First-principles data

According to r²SCAN+rVV10, silver tetraiodozincate (No. 82) has a volume of 34 Å³ per atom.
According to r²SCAN, PtMg$_{2}$ (No. 180) has a volume of 17 Å³ per atom.
According to HSE, ordered Mg$_{0.25}$Cd$_{0.75}$Sb (No. 7) has a computed least direct gap of 0.76 eV.
According to HSE06+D3, MgAl3NOF12 (Cm) has a volume of 13 Å³ per atom.
According to Boltzmann transport with scattering in proportion to the density of states (r²SCAN's bands fitted to HSE06's, with spin-orbit coupling), Ba$_{3}$GeO (No. 221) (temperature: 300, bands: hse06) has a Seebeck coefficient without doping at 300 K, with scattering in proportion to the density of states of 54 μV/K.
At the r²SCAN level, the (011) surface of AgScS2 (Pnma) (remark: perhaps lowered by a distortion) shows a surface energy of 0.5 J/m².
At the MS2 level, Sn$_{4}$O$_{2}$IBrF$_{2}$ (No. 53) shows a computed band gap of 1.2 eV.
According to HSE, CrAl$_{3}$Mg$_{2}$S$_{8}$ (No. 166) (remark: without scattering by spins) has a lattice thermal conductivity along a at 300 K by the Boltzmann equation in HSE06 of 12.08 W/(m K), a lattice thermal conductivity along b at 300 K by the Boltzmann equation in HSE06 of 12.08 W/(m K), a lattice thermal conductivity along c at 300 K by the Boltzmann equation in HSE06 of 14.08 W/(m K), a mean lattice thermal conductivity with one isotope of each element at 300 K by the Boltzmann equation in HSE06 of 12.87 W/(m K) and a lattice thermal conductivity in its best direction at 300 K by the Boltzmann equation in HSE06 of 14.08 W/(m K).
At the r²SCAN+U, with HSE06's ε∞ level, AlCrV2O8 (C2/m) shows a highest vibration at Γ, with the longitudinal shift of 1069 cm⁻¹ and a static birefringence of 0.14.
According to r²SCAN, AlNb$_{2}$C MAX phase (No. 194) has a net magnetic moment of 0.0 μB per atom.
According to r²SCAN, Co$_{3}$Ge$_{7}$ (No. 229) has a density of 7.90 g/cm³, an energy above competing phases of 102 meV/atom, a cohesive energy of 4.09 eV/atom and a states at Fermi level of 0.17 per eV per atom.
According to r²SCAN+rVV10, hafnium trisulfide (No. 11) has a lattice thermal conductivity along a at 300 K by the Boltzmann equation in r2SCAN of 11.16 W/(m K), a lattice thermal conductivity along b at 300 K by the Boltzmann equation in r2SCAN of 24.33 W/(m K), a lattice thermal conductivity along c at 300 K by the Boltzmann equation in r2SCAN of 1.75 W/(m K), a free path beyond which half of the heat is carried at 300 K by the Boltzmann equation in r2SCAN of 98.8 nm, a mean lattice thermal conductivity with one isotope of each element at 300 K by the Boltzmann equation in r2SCAN of 12.47 W/(m K) and a share of the heat-carrying phonons' scattering that is by four-phonon collisions at 300 K by the Boltzmann equation in r2SCAN of 8.5 %.